DFT results

Compound, Symmetry, Theory, Minimum VB1–VB2 splitting over states near the VBM [eV], Lowest hole effective mass in any crystal direction [m_0], Effective hole mass m_h* along the direction of largest mass [m_0], Splitting between the top two valence bands at the VBM [eV]
MnAg₂Cl₄, #65, r²SCAN+U+rVV10, 0.00, 0.69, 0.88, 0.04